Calculated properties

non-crystalline Si3N4 with 4.3 surface NH2 and 4.3 surface NH per square nanometer, HfCl4 adsorbed on a full inhibitor layer of CF3COOH (bound by CF3COOH + NH2* → C2O2F3* + NH3; 3.4 per nm²), less one molecule per cell,, 1.16 nm² supercell, gas pressure 10 Pa; transition-state theory on rev-vdW-DF2//r2SCAN+rVV10 (remark: not checked against measurements; one patch of a glass that a learned potential made; the slab has a lower form; with estimated vibrations); lg θ_eq for molecular adsorption at 250 °C, with no reactions considered -6.3
the aqueous cleavage of the Sb-O bond of Sb(OH)2-OSb(OH)2 (a cluster model of the native oxide of a III-V compound of Sb) by HF with H3O⁺, 3 further explicit waters, etchant at 1 mol/L, its parts already together, associative path; ωB97M-V/SMD//B3LYP-D4 (remark: this method missed its lab check); relative Gibbs energy of the pre-reactive complex (25 °C, separated reactants as zero) 10.0 kJ/mol; G_rel of the 1st intermediate (adduct, T = 25 °C, referenced to separated reactants) -19.1 kJ/mol; relative Gibbs energy of the adduct INT2 (25 °C, separated reactants as zero) -14.1 kJ/mol; ΔG of the product complex vs. separated reactants (25 °C) -18.8 kJ/mol
single Mg interstitial in amorphous sp² BN, net charge 0, mean of the cells; r2SCAN (remark: the glass is a bond-switching model); Bader atomic charge of Mg at the migration starting point 1.73 e; total magnetic moment in the initial state of migration 0 Bohr magnetons; Mg nearest-neighbor distance before migration 2.03 Å; deformation energy of the glass, initial site of the hop 2.73 eV
wurtzite ZnO (P63mc), Mg_Zn, charge 0, C3v symmetry, local vibrational mode: the highest of 2, 2-fold degenerate, in a phonon gap; r2SCAN; squared amplitude of the normalized mass-weighted eigenvector on a nearby Zn atom (3rd largest value among 3 such atoms) 0.04
CH3Cl adsorbate on the Si/Ti-terminated Ti5Si3(0001) facet; rev-vdW-DF2 (remark: the program warned about an electronic state; some starts fell apart, so it may be short-lived); ΔE_ZPE,ads 0.03 eV; q_ads (Bader) -0.05 e; work function change upon adsorption at one adsorbate per 1.44 nm² -0.49 eV; highest harmonic vibrational frequency of the adsorbate 3091 cm^-1
RhCl(CO)* on O-precovered Rh(111), 7.9 O nm⁻², surface cell area 1.01 nm²; rev-vdW-DF2 (remark: this method missed its lab check on clean surfaces; the layer rearranges into a higher form than its reference, and a lower one may exist; the search may have missed a lower arrangement of the layer); E_f [Rh(s)/CH4(g)/H2O(g)/HCl(g)/H2(g) references] 2.08 eV; ΔΔE_ads vs. clean surface (positive = weaker binding) 1.67 eV
amorphous InGaZnO4, O atom (bonded to 1 In, 1 Ga and 1 Zn; to 1 In, 1 Ga and 2 Zn without the defect; 3.15 Å from the defect) at interstitial H (charge -1; as a hydroxyl; nearest metals Zn at 2.4 Å, Zn at 2.4 Å, Zn at 2.4 Å, Zn at 2.9 Å and Zn at 3.0 Å); LAK on r2SCAN geometries (remark: such values missed their lab check; a learned potential made the glass; metals trap two of the electrons, and in HSE06 such forms are almost never as stable as charge +1; includes a lasting rearrangement of the glass); electric quadrupole coupling constant C_Q of the O-17 nucleus 4.49 MHz
amorphous ternary oxide containing gallium and zinc in a mole ratio of 1 to 5, Zn atom (bonded to 4 O; 3.54 Å from the defect) at an O vacancy (charge +2; the missing O was bonded to 4 Zn; nearest metals Zn at 2.1 Å, Zn at 2.3 Å, Zn at 2.3 Å, Zn at 2.4 Å and Zn at 2.9 Å); HSE06 on r2SCAN geometries (remark: such values missed their lab check; a learned potential made the glass; the sign means little, as η is near 1); ⁶⁷Zn NQCC (C_Q) -27.6 MHz
Mo in place of one Si atom in the top plane of the Si-terminated hexagonal MoSi2(10-11) surface; RPBE on rescaled rev-vdW-DF2 geometries (remark: the same calculation in rev-vdW-DF2 missed its lab check on pure metals); E_sub (Mo replacing Si, solid Mo and Si as references) 1.65 eV; segregation energy relative to the equivalent site 4.5 Å below the surface (negative if this site is favored) -0.58 eV
monoclinic HfO2, Hf_i, charge +3, spin 1/2, about C1 symmetry, nucleus: Hf with 7 O at 2.02 to 2.38 Å and 1 Hf at 2.56 Å, part of the defect and with the most spin; HSE06; net unpaired spin inside the atomic Voronoi polyhedron 0.359 electrons; spin-up minus spin-down s occupation in the atom's PAW sphere 0.003 electrons; p-orbital spin population in the atom's PAW sphere 0.007 electrons; integrated d spin density inside the atomic PAW sphere 0.351 electrons
gas-phase ion-pair formation e⁻ + Ru(C4H6) → Ru⁻ + 1,3-C4H6⁺ + e⁻, ligand: butadiene; PBE0-D3(BJ)//ωB97X-D3(BJ) (remark: not checked against measurements; an atom's spin-orbit lowering may be too small); thermodynamic threshold energy at 0 K 10.17 eV
a-Al2O3 on ZnO(11-20), O atom (bonded to 1 Al at 1.77 Å and 2 Zn at 1.96 to 1.97 Å; 0.6 Å into the ZnO from the interface) in a stack; PBEsol ΔSCF on HSE06 geometries (remark: atoms' shifts narrowly missed their lab check; one small model of the interface); O 1s chemical shift from the average binding energy in the bulk-like region of the ZnO -0.03 eV; O 1s BE shift due to initial-state effects, relative to the average BE inside the ZnO -0.44 eV; screening contribution to the O 1s binding energy shift relative to the average in the ZnO interior 0.41 eV
bare (110) face of molybdenum, reaction HCOOH → CHO2* + H* (by C-H scission), 1.12 nm² supercell; RPBE//r2SCAN+rVV10 (remark: not checked against measurements); ΔE_r for forming the adsorbed products from the non-interacting reactants -1.14 eV
Ru2Al3 (I4/mmm), N migration by the interstitial mechanism, in the fastest direction, within the (001) plane; RPBE + harmonic transition-state theory on rescaled r2SCAN geometries and vibrations (remark: not checked against measurements; reaching this path from the most stable site may cost more); log₁₀[D(100 °C)/(m² s⁻¹)] -20.6; log₁₀[D(400 °C)/(m² s⁻¹)] -14.2; log₁₀[D(800 °C)/(m² s⁻¹)] -11.2; apparent activation energy of the diffusion coefficient at 400 °C 1.07 eV; log10 D_0 (D_0 in m²/s, T = 400 °C) -6.2
zircon-type HfSiO4, V_Hf, ground-state structure at each charge state q; r2SCAN (remark: not checked against measurements); Ω_rel at q = 0 2.5 Å3; biaxial strain coefficient of the formation energy, (001) plane, tensile strain positive, charge state q = 0 16 meV/%; formation energy change per unit tensile strain under [100] uniaxial stress, defect charge 0 8 meV/%
the reaction Al(CH2CHCH2)Cl2* → AlCl2* + CH2CHCH2* on Al/Rh-terminated RhAl(110); RPBE//rev-vdW-DF2 (remark: this method puts whole depositions too far uphill); ΔE_rxn (species adsorbed separately) -0.45 eV